Calculated properties

When cleavage along the (111) plane of CdTe (#216) (interlayer spacing 2.84 Å at the cut, Cd termination on one face and Te on the other) is calculated with r2SCAN meta-GGA (remark: may depend on the slab's thickness), the maximum local magnetic moment at large rigid separation is 0.08 Bohr magnetons.
We ran r2SCAN meta-GGA on a free-standing (110) nanofilm (thickness 1.35 nm) of Rh (#225) (10-atomic-layer-thick film) (remark: magnetic here, unlike the bulk, perhaps spuriously; functionals differ widely on its moments) and found that its largest local magnetic moment on any atom is 0.83 Bohr magnetons, its algebraically smallest magnetic moment on any atom (largest moment defined as positive) is -0.83 Bohr magnetons and its summed site magnetic moments Σm_i per 10-atom cell is 0.00 Bohr magnetons.
We ran RPBE on rescaled r2SCAN geometries on a free-standing (110) nanofilm (thickness 1.09 nm) of Ir (#225) (8-atomic-layer slab, ordered Cl adsorption on the top side at a coverage of 9.5 × 10¹⁴ atoms/cm²) (remark: functionals differ widely on its moments) and found that its largest local magnetic moment on any atom is 0.00 Bohr magnetons.
We ran DFT (PBEsol) on (0001) cleavage through a layer of interstitial N in Co (#194) (1 N per 4 primitive in-plane unit cells (planar density 4.78 × 10¹⁴ cm⁻²), electrically neutral cell, fracture plane between layers initially 1.98 Å apart) and found that its maximum atomic moment m_max at a rigid cleavage opening of 2.2 Å is 1.86 Bohr magnetons and its maximum local magnetic moment at large rigid separation is 1.86 Bohr magnetons.
We ran r2SCAN meta-GGA on cleavage through a sheet of Pb on Si sites in the (111) plane of Si (Fd-3m) (1.95 Pb per nm² or 1 per 4 primitive cells of the plane, neutral cell, cut between atomic planes 2.36 Å apart) and found that its maximum atomic moment m_max at a rigid cleavage opening of 1.4 Å is 0.10 Bohr magnetons, its maximum atomic moment m_max at a rigid cleavage opening of 2.2 Å is 0.24 Bohr magnetons and its maximum local magnetic moment at large rigid separation is 0.26 Bohr magnetons.
We ran PBEsol on rescaled r2SCAN geometries on a free-standing (112) nanofilm (thickness 0.65 nm) of TaP (#109) (asymmetric slab of 6 atomic layers, Ta-terminated top surface) (remark: functionals differ widely on its moments) and found that its largest local magnetic moment on any atom is 0.00 Bohr magnetons.
When a freestanding [0001]-oriented nanowire, 1.07 nm in diameter, of TaN (#187) (24 atoms per unit cell, composition Ta12N12) is calculated with RPBE on rescaled r2SCAN geometries (remark: functionals differ widely on its moments; another spin state competes), the largest local magnetic moment on any atom is 0.08 Bohr magnetons, the algebraically smallest magnetic moment on any atom (largest moment defined as positive) is -0.08 Bohr magnetons and the summed site magnetic moments Σm_i per 24-atom cell is 0.00 Bohr magnetons.
When a free-standing (10-10) nanofilm (thickness 0.23 nm) of Ru (#194) (2 atomic layers thick, outermost Ru layer on each side 0.78 Å from the subsurface layer before relaxation) is calculated with r2SCAN meta-GGA (remark: the relaxation wasn't fully converged; magnetic here, unlike the bulk, perhaps spuriously), the largest local magnetic moment on any atom is 1.20 Bohr magnetons and the summed site magnetic moments Σm_i per 2-atom cell is 2.40 Bohr magnetons.
When a freestanding [100]-oriented nanowire, 0.46 nm in diameter, of Al3Sc (#221) (4 atoms per unit cell, composition Al3Sc) is calculated with RPBE on rescaled r2SCAN geometries, the largest local magnetic moment on any atom is 0.32 Bohr magnetons, the algebraically smallest magnetic moment on any atom (largest moment defined as positive) is 0.00 Bohr magnetons and the summed site magnetic moments Σm_i per 4-atom cell is 0.45 Bohr magnetons.
When a freestanding [10-10]-oriented nanowire, 0.55 nm in diameter, of Os (#194) (8 atoms per unit cell) is calculated with RPBE on rescaled r2SCAN geometries (remark: functionals differ widely on its moments; its moments gain little, and may vanish with more k-points), the largest local magnetic moment on any atom is 0.00 Bohr magnetons.
We ran PBEsol on rescaled r2SCAN geometries on a free-standing 1.17 nm diameter [100] nanowire of RuAl (Pm-3m) (24 atoms per repeat, as Al12Ru12) (remark: functionals differ widely on its moments) and found that its largest local magnetic moment on any atom is 0.00 Bohr magnetons.
We ran RPBE on rescaled PBEsol geometries on a free-standing (100) nanofilm (thickness 2.96 nm) of CoAl (#221) (atomic layers: 21, termination: Al on both faces) and found that its largest local magnetic moment on any atom is 0.62 Bohr magnetons, its algebraically smallest magnetic moment on any atom (largest moment defined as positive) is -0.01 Bohr magnetons and its summed site magnetic moments Σm_i per 21-atom cell is 1.74 Bohr magnetons.
When a freestanding [100]-oriented nanowire, 0.44 nm in diameter, of Mo (#229) (3 atoms per unit cell) is calculated with RPBE on rescaled r2SCAN geometries (remark: partly reconstructed from the ideal cut), the largest local magnetic moment on any atom is 0.09 Bohr magnetons, the algebraically smallest magnetic moment on any atom (largest moment defined as positive) is -0.04 Bohr magnetons and the summed site magnetic moments Σm_i per 3-atom cell is 0.14 Bohr magnetons.
When a free-standing (100) nanofilm (thickness 2.41 nm) of CoSi (#198) (44 atomic layers, both surfaces Co/Si-terminated and cleaved 0.87 Å above the next Co/Si layer) is calculated with RPBE on rescaled r2SCAN geometries (remark: functionals differ widely on its moments), the largest local magnetic moment on any atom is 0.25 Bohr magnetons, the algebraically smallest magnetic moment on any atom (largest moment defined as positive) is -0.02 Bohr magnetons and the summed site magnetic moments Σm_i per 44-atom cell is 1.04 Bohr magnetons.
We ran r2SCAN meta-GGA on a freestanding [0001]-oriented nanowire, 1.33 nm in diameter, of WC (#187) (38 atoms per unit cell, composition W19C19) (remark: partly reconstructed from the ideal cut; magnetic here, unlike the bulk, perhaps spuriously; functionals differ widely on its moments) and found that its largest local magnetic moment on any atom is 0.31 Bohr magnetons, its algebraically smallest magnetic moment on any atom (largest moment defined as positive) is -0.04 Bohr magnetons and its summed site magnetic moments Σm_i per 38-atom cell is 1.11 Bohr magnetons.
When cleavage along a (10-10) plane doped with Mg at Al sites in AlN (#186) (wurtzite phase, Mg areal density 1.62 nm⁻², i.e. 1 per 4 in-plane primitive cells, no net charge, cleavage between atomic layers separated by 1.79 Å, mixed Al/N termination on each side) is calculated with r2SCAN meta-GGA, the maximum local magnetic moment at large rigid separation is 0.55 Bohr magnetons.
We ran RPBE on rescaled r2SCAN geometries on a freestanding [100]-oriented nanowire, 0.65 nm in diameter, of Nb (#229) (6 atoms per unit cell) (remark: functionals differ widely on its moments; its moments gain little, and may vanish with more k-points) and found that its largest local magnetic moment on any atom is 0.00 Bohr magnetons.
We ran r2SCAN meta-GGA on a freestanding [110]-oriented nanowire, 0.86 nm in diameter, of RhSi (#198) (30 atoms per unit cell, composition Rh15Si15) (remark: magnetic here, unlike the bulk, perhaps spuriously; functionals differ widely on its moments; another spin state competes) and found that its largest local magnetic moment on any atom is 0.16 Bohr magnetons, its algebraically smallest magnetic moment on any atom (largest moment defined as positive) is 0.00 Bohr magnetons and its summed site magnetic moments Σm_i per 30-atom cell is 0.41 Bohr magnetons.
We ran PBEsol on rescaled r2SCAN geometries on a free-standing 0.48 nm diameter [111] nanowire of TiN (Fm-3m) (14 atoms per repeat, as Ti7N7) (remark: another spin state competes) and found that its largest local magnetic moment on any atom is 0.15 Bohr magnetons, its algebraically smallest magnetic moment on any atom (largest moment defined as positive) is -0.11 Bohr magnetons and its summed site magnetic moments Σm_i per 14-atom cell is 0.22 Bohr magnetons.
We ran RPBE on rescaled r2SCAN geometries on a free-standing 0.44 nm diameter [111] nanowire of RhAl (Pm-3m) (6 atoms per repeat, as Al3Rh3) (remark: its moments gain little, and may vanish with more k-points) and found that its largest local magnetic moment on any atom is 0.22 Bohr magnetons, its algebraically smallest magnetic moment on any atom (largest moment defined as positive) is 0.00 Bohr magnetons and its summed site magnetic moments Σm_i per 6-atom cell is 0.66 Bohr magnetons.
We ran PBEsol on rescaled r2SCAN geometries on a freestanding [110]-oriented nanowire, 0.42 nm in diameter, of NbP (#109) (4 atoms per unit cell, composition Nb2P2) (remark: the relaxation wasn't fully converged) and found that its largest local magnetic moment on any atom is 0.94 Bohr magnetons, its algebraically smallest magnetic moment on any atom (largest moment defined as positive) is -0.68 Bohr magnetons and its summed site magnetic moments Σm_i per 4-atom cell is 0.26 Bohr magnetons.
When a free-standing (112) nanofilm (thickness 0.69 nm) of Al3Ti (#139) (D022 structure, 3 atomic layers) is calculated with PBEsol on rescaled r2SCAN geometries (remark: functionals differ widely on its moments), the largest local magnetic moment on any atom is 0.00 Bohr magnetons.
When a free-standing 0.45 nm diameter [001] nanowire of Ru2Si (Pnma) (9 atoms per repeat, as Ru6Si3) is calculated with PBEsol on rescaled r2SCAN geometries (remark: partly reconstructed from the ideal cut), the largest local magnetic moment on any atom is 0.70 Bohr magnetons, the algebraically smallest magnetic moment on any atom (largest moment defined as positive) is -0.26 Bohr magnetons and the summed site magnetic moments Σm_i per 9-atom cell is 0.75 Bohr magnetons.
When a free-standing 0.91 nm diameter [100] nanowire of NiAl (Pm-3m) (16 atoms per repeat, as Al8Ni8) is calculated with r2SCAN meta-GGA (remark: magnetic here, unlike the bulk, perhaps spuriously; functionals differ widely on its moments), the largest local magnetic moment on any atom is 0.47 Bohr magnetons, the algebraically smallest magnetic moment on any atom (largest moment defined as positive) is -0.47 Bohr magnetons and the summed site magnetic moments Σm_i per 16-atom cell is 0.00 Bohr magnetons.